Within r²SCAN+rVV10//rev-vdW-DF2, Ti(cyclo[CCHCHCHCH]) adsorbed on Al-terminated Al3Ti(110) (remark: the same calculation in rev-vdW-DF2 missed its lab check) is found to have a formation energy w.r.t. Ti(s) + CH4(g) + H2(g) of 5.23 eV.
the deprotonation of C4H8NO4⁺ to C4H7NO4 and H⁺ in aqueous solution (ligand, in any protonation state: L-aspartate) was studied in ωB97M-V/SMD//B3LYP-D4 with 12 explicit outer waters plus a DLPNO-CCSD(T) correction found without them (remark: the method's mean absolute error on like measurements is 1.0 log units), where its acid dissociation constant (pKa) at 25 °C equals 3.4.
a substrate-free ZrO2 film 7 cation layers thick, cut parallel to the (100) plane of the antipolar Pbca crystal (clean slab, indexed to a 10.1 × 5.3 × 5.1 Å bulk cell) was studied in r²SCAN+rVV10 (remark: not checked against measurements), where its interplanar spacing of cation planes 1 and 2, indexed from the surface with the higher vacuum energy level equals 2.621 Å, its interplanar spacing of cation planes 2 and 3, indexed from the surface with the higher vacuum energy level equals 2.553 Å, its interplanar spacing of cation planes 3 and 4, indexed from the surface with the higher vacuum energy level equals 2.700 Å, its interplanar spacing of cation planes 4 and 5, indexed from the surface with the higher vacuum energy level equals 2.329 Å, its interplanar spacing of cation planes 5 and 6, indexed from the surface with the higher vacuum energy level equals 2.714 Å and its interplanar spacing of cation planes 6 and 7, indexed from the surface with the higher vacuum energy level equals 2.274 Å.
Within DFT-r2SCAN, interstitial vanadium diffusion in 2H-aluminum nitride (path: the lowest for long-range travel within one plane, charge +2) (remark: depends on the cell's size; not checked against measurements) is found to have a migration energy barrier of 2.67 eV.
A defect pair of a hydrogen interstitial and a hydrogen interstitial in m-hafnium oxide (charge +1, spin 1/2, about C1 symmetry, nucleus: H with 1 O at 0.98 Å and 1 Hf at 2.37 Å, part of the defect, 2.37 Å from the atom with the most spin) was studied in r²SCAN on HSE06 geometries (remark: this charge is never the stable one), where its isotropic hyperfine constant a of the ¹H nucleus equals 7.30 MHz, its ¹H dipolar hyperfine coupling T (A∥ = a_iso + 2T) equals 1.87 MHz and its atomic spin population (Voronoi partitioning) equals 0.011 electrons.
Within HSE06-D3(BJ)//r²SCAN+rVV10 with a ωB97M-V cluster correction, the etch step (*Ge)(*GeH)2GeH + H(g) → (*GeH)2GeH2 + *Ge• (H• breaking the Ge-Ge back bond) on (110) surface of germanium with every outermost atom terminated by a single hydrogen atom (lateral cell size: 1.36 nm²) (remark: not checked against measurements) is found to have a ΔE (separated reactants → product) of -1.02 eV.
Within transition-state theory on ωB97M-V//r²SCAN+rVV10, the reaction O-H* + HfI4 → O-HfI3* + HI on a-SiO2 slab with 4.1 surface OH per nm² (1.45 nm² slab cell, gas phase at 10 Pa) (remark: r2SCAN+rVV10 missed its lab check on sticking probabilities; one patch of a glass that a learned potential made; the slab has a lower form) is found to have a log10 of the backward rate constant (s⁻¹) at 250 °C of 10.0 and a log10 of the reactive sticking coefficient at 250 °C of 0.0.
MoCl4* + Si* -> MoCl3* + SiCl* on Mo (321) was studied in rev-vdW-DF2 (remark: close to its periodic image, so may depend on the cell's size; a reactant or product has no intact minimum), where its d(Mo–Cl) at the transition state for the bond being cleaved equals 4.26 Å, its d(Cl–Si) at the transition state for the incipient bond equals 2.33 Å, its imaginary frequency of the transition state (magnitude, rigid slab) equals 32 cm^-1, its net Bader charge on the adsorbate in the activated complex equals -1.77 e and its ZPE difference between transition state and initial state equals 0.00 eV.
Within RPBE on r²SCAN+rVV10 geometries, one tin atom on an unsupported hexagonal BN monolayer with a 21.8° tilt boundary of five- and seven-membered rings, with B-B bonds (remark: not checked against measurements) is found to have a ΔE‡ for downward passage through the sheet, relative to the landing site on the upper face of 5.40 eV and a bottom-to-top penetration barrier (E_b) from the as-landed adsorbed state of 5.12 eV.
A defect pair of an oxygen interstitial and an oxygen interstitial in sapphire (alumina) (lowest-energy configuration for each charge state) was studied in DFT-r2SCAN (remark: not checked against measurements), where its (2+/+) CTL above the VBM equals 0.31 eV, its pressure derivative of the (+2/+1) level position above the valence-band maximum equals -18 meV/GPa and its ∂(E_CBM − ε(+2/+1))/∂P equals 67 meV/GPa.
Within r²SCAN+rVV10, the etch step (*Si)2(*SiCl)Si• + CF4(g) → (*Si)2(*SiCl)SiF + CF3(g) (the dangling bond taking F from CF4) on Si(100)(2×1) with two Cl atoms per dimer (one on each Si) (lateral cell size: 1.18 nm²) (remark: its k-points omit Γ, so the gap may be too wide) is found to have an E_HOMO (slab, before reaction, vs. vacuum) of -6.07 eV, a lowest unoccupied level of the slab relative to the vacuum level before reaction of -4.94 eV and a vacuum-aligned highest occupied level of the product slab, free of gaseous products of -6.27 eV.
Within r²SCAN+rVV10, initially clean a-InGaZnO4 with substitutional S_O at an areal density of 6.0 nm⁻² (in-plane supercell area: 1.16 nm2) (remark: a rebuilt layer, which a real surface needn't reach; from a provisional projection; one patch of a glass that a learned potential made) is found to have a baseline mean ICOHP per surviving In–O back bond, prior to modification, surface In that goes on to bond 1 added S of -4.04 eV and a bond-averaged ICOHP for intact back bonds from surface In with 1 added S to neighboring O, after modification of -3.78 eV.
an O vacancy with added H near the interface of amorphous HfO2 on amorphous InGaZnO4 (1.9 Å into the amorphous HfO2 from interface 1) was studied in TASK (remark: one site in one model; shallow levels aren't counted; the passivant doesn't stay bonded at the defect; includes a wider rearrangement of the stack), where its charge state stable throughout the band gap of amorphous InGaZnO4 equals 3 e.
CH2OH* → CH2* + OH* on Ni/Si-terminated NiSi(111) was studied in harmonic transition-state theory on optB88-vdW//rev-vdW-DF2 (remark: the same calculation in rev-vdW-DF2 missed its lab check on barriers), where its log10 of the forward rate constant in s⁻¹ at 200 °C equals 7.3, its log10 of the forward rate constant in s⁻¹ at 300 °C equals 8.3, its log10 of the forward rate constant in s⁻¹ at 400 °C equals 9.0 and its log10 k_b (s⁻¹ per site, unit coverages) at 300 °C equals -7.1.
Within DD-RSH-CAM, N on Se's site in cristobalite-like GeSe2 (I-42d) (remark: a lower state may be missing; a further charge may be stable; this method missed its lab check) is found to have a lowest stable charge state q of -1 e.
The reaction N-H* + SiHCl3 → N-SiHCl2* + HCl on amorphous Si3N4 with 4.3 NH2 and 4.3 NH per nm² (1.16 nm² cell) was studied in HSE06-D3(BJ)//r²SCAN+rVV10 (remark: r2SCAN+rVV10 missed its lab check on barriers; its edge-sharing tetrahedra may be unusually reactive; one patch of a glass that a learned potential made; the slab has a lower form), where its transition-state energy referenced to the reactants at infinite separation equals -0.58 eV.
a 3-monolayer MoSe2 film with AbA–BcB–CaC stacking order (planes listed from the bottom, A/B/C for anions, vertical displacement field given as D/ε0, positive values point upward, atomic coordinates frozen) was studied in rev-vdW-DF2 (remark: not checked against measurements), where its area-normalized OOP electronic polarizability over ε_0 (slope of the potential step ΔV vs. applied field) equals 17.06 Å.
A Ga atom (bonded to 5 O; 3.94 Å from the defect) at an O vacancy holding one H (charge +1; as H on metal; the missing O was bonded to 2 In and 2 Ga; nearest metals Ga at 1.8 Å, Ga at 2.0 Å, In at 2.3 Å, In at 2.4 Å and Ga at 3.4 Å) in amorphous mixed oxide of indium, gallium and zinc in the atomic proportions 4:1:1 was studied in LAK on r²SCAN geometries (remark: such values missed their lab check; a learned potential made the glass), where its quadrupole interaction constant C_Q of the ⁷¹Ga nucleus equals 18.7 MHz.
the gas-phase reaction Ga(tfac) → Ga + tfac (tfac: trifluoroacetylacetonato) was studied in a collision-limit estimate on ωB97M-V//PBE0-D3(BJ) (remark: not checked against measurements), where its log10(k∞,max/s⁻¹) at 200 °C equals -29.7, its log10(k∞,max/s⁻¹) at 300 °C equals -21.5 and its log10(k∞,max/s⁻¹) at 400 °C equals -15.8.
Within HSE06 on r²SCAN geometries, an O atom (bonded to 3 Ga; 3.70 Å from the defect) at interstitial H (charge -1; as a hydroxyl; nearest metals Ga at 2.4 Å, In at 2.5 Å, In at 2.8 Å, Ga at 2.9 Å and Ga at 3.0 Å) in amorphous In-Ga-O with In:Ga = 1:2 (remark: such values missed their lab check; a learned potential made the glass; it may ionize in a larger cell; metals trap two of the electrons, and in HSE06 such forms are almost never as stable as charge +1) is found to have a ¹⁷O C_Q of 6.43 MHz.
the gas-phase dissociative electron attachment e⁻ + AsHMe2 → AsMe2⁻ + H was studied in CCSD(T)//ωB97X-D3(BJ) (remark: not checked against measurements), where its E_th (thermochemical, 0 K) equals 2.36 eV.
An O atom (bonded to 1 In, 1 Ga and 1 Zn; 2.60 Å from the defect) at an O vacancy holding two H (charge 0; as two H on metals; the missing O was bonded to 1 In, 2 Ga and 1 Zn; nearest metals Zn at 1.9 Å, Ga at 2.0 Å, In at 2.2 Å, Ga at 3.0 Å and Ga at 3.2 Å) in amorphous In-Ga-Zn oxide (In:Ga:Zn = 1:2:1) was studied in DFT-r2SCAN (remark: such values missed their lab check; a learned potential made the glass; includes a lasting rearrangement of the glass), where its ¹⁷O C_Q equals 5.04 MHz and its electric field gradient asymmetry parameter equals 0.52.
[TiF6]²⁻(aq) (singlet octahedral complex) was studied in B3LYP-D4/C-PCM with no outer waters, where its zero-point vibrational energy equals 29.7 kJ/mol, its harmonic frequency of the symmetric titanium–ligand stretching mode equals 573 cm^-1 and its Ti coordination number equals 6.
Within HISS, hydrogen interstitial (H_i) in a-In-Ga-Zn-O with In:Ga:Zn = 1:4:1 (remark: a learned potential made the glass; the activation energy is too high, to judge by measurements) is found to have a std. dev. over samples of the long-range hopping barrier from the deepest site, charge +1 of 0.12 eV.
Within ωB97M-V//ωB97X-D3(BJ), the gas-phase dissociative ionization e⁻ + NMe2Pr → (CH3)2NCHCH2CH3 + H⁺ + 2 e⁻ (parent molecule: N,N-dimethylpropylamine) is found to have an E_th (thermochemical, 0 K) of 17.32 eV.
Interstitial oxygen (O_i) diffusion in cobalt monosilicide (CoSi) (P213) was studied in PBEsol on rescaled r²SCAN geometries (remark: not checked against measurements), where its 3D migration energy barrier E_m without zero-point correction equals 0.94 eV and its 3D diffusion barrier with r2SCAN zero-point correction equals 0.91 eV.
Within r²SCAN+rVV10, the reaction Si-O + H2 → Si-H + H-O of one molecule with one Si-O bond in amorphous Si28B6P4O75 (BPSG, 3 B : 2 P : 14 Si) (product state for one 1.6 Å Si–O bond chosen for a low-energy transition state, attacked Si bonded to 4 O, leaving O bonded to 2 Si with a bond angle of 149°) (remark: the glass is a bond-switching model) is found to have a d(Si–O) between the attacked and leaving atoms of 2.63 Å, an interatomic distance from the attacked Si center to the attacking H of the reacting molecule of 1.44 Å, a H(attacking)–H(transferred) distance of 2.02 Å and an O(leaving)–H(transferred) distance of 0.99 Å.
Within r²SCAN+rVV10//rev-vdW-DF2, RhF5* → RhF4* + F* on Rh(111) (remark: the same calculation in rev-vdW-DF2 missed its lab check; the slab's lower magnetic state isn't used) is found to have a reaction barrier measured from the adsorbed reactant of 0.48 eV.
gaseous WI3 (name: tungsten triiodide) was studied in r²SCAN-D4//ωB97X-D3(BJ) (remark: not checked against measurements), where its vertical IP equals 7.46 eV and its adiabatic electron affinity (AEA) equals 2.26 eV.
Ru(chd) adsorbed on Ru(10-11) (chd: 1,3-cyclohexadiene) was studied in r²SCAN+rVV10//rev-vdW-DF2 (remark: the same calculation in rev-vdW-DF2 missed its lab check), where its formation energy w.r.t. Ru(s) + CH4(g) + H2(g) equals 5.30 eV.
Fluorine at the arsenic position in zinc-blende indium arsenide (F-43m) (charge q = 0, off-site relaxation of F, quasi-interstitial beside the vacant site) was studied in DFT-PBEsol (remark: the host's gap nearly or wholly closes in this functional; rough, as an atom is too loosely held to be harmonic), where its on-site force constant of F along the softest direction equals 0.7 eV/Å², its intermediate principal value of the onsite force-constant tensor Φ_ii of the fluorine atom equals 1.6 eV/Å² and its largest eigenvalue of the on-site force-constant matrix of F equals 6.8 eV/Å².
Within DFT-r2SCAN, Si vacancy in LuSi (Cmcm) is found to have a relaxation volume in a 96-site supercell of -0.2 Å3.